tetragonal Sn3AuPt4Ca2 (P-4m2), neutral calcium on the tin site (Ca_Sn) (5-fold site), 30-atom simulation cell by hybrid DFT (HSE06) => density of states within about 0.4 eV of the Fermi level 0.333 states/eV per atom
cubic YbP (Fm-3m), neutral interstitial hydrogen atom (H_i), 32-atom simulation cell by hybrid DFT (HSE06) => density of states within about 0.4 eV of the Fermi level 0.969 states/eV per atom
tetragonal AuPt12Sb3 (P4/mmm) by DFT (LDA) => density of states within about 0.4 eV of the Fermi level 0.568 states/eV per atom
trigonal AuSb4Te7 (P-3m1), bismuth substituting for antimony (Bi_Sb) (site 2 of 2), 1 out of 12 by HSE06+D3(BJ) => density of states within about 0.4 eV of the Fermi level 0.264 states/eV per atom
hexagonal SnSc3N2 (P63/mmc) by hybrid DFT (HSE06) => density of states within about 0.4 eV of the Fermi level 0.197 states/eV per atom
ZrS (P4/nmm), Hf substituting for Zr, 1 in 16 by hybrid DFT (HSE06) => density of states within about 0.4 eV of the Fermi level 0.484 states/eV per atom
orthorhombic Bi3IrO7 (Cmcm), phosphorus substituting for bismuth (P_Bi) (4-fold site), 1 out of 12 by DFT (PBEsol) (remark: doubtful: the cell's symmetry or starting geometry may have kept it from a lower structure) => density of states within about 0.4 eV of the Fermi level 0.317 states/eV per atom
Nb3WMn8 (P3m1) by WC => density of states within about 0.4 eV of the Fermi level 1.435 states/eV per atom
monoclinic Pd7Co (C2/m), ruthenium substituting for cobalt (Ru_Co), 1 out of 4 by hybrid DFT (HSE06) => density of states within about 0.4 eV of the Fermi level 0.495 states/eV per atom, spin polarisation near the Fermi level -55.77 %, net spin moment of the cell 20.47 μB, largest spin moment on one atom 2.742 μB
orthorhombic VTi5C3 (Cmmm), hafnium substituting for vanadium (Hf_V), 1 out of 4 by DFT (r2SCAN) => density of states within about 0.4 eV of the Fermi level 0.595 states/eV per atom
hexagonal Ti5Si3O (P63/mcm) by r²SCAN+rVV10 => density of states within about 0.4 eV of the Fermi level 0.498 states/eV per atom
orthorhombic Rh5RuY6 (Cmmm), neutral yttrium on the rhodium site (Y_Rh) (site 1 of 3), 36-atom simulation cell by DFT (PBEsol) => density of states within about 0.4 eV of the Fermi level 0.483 states/eV per atom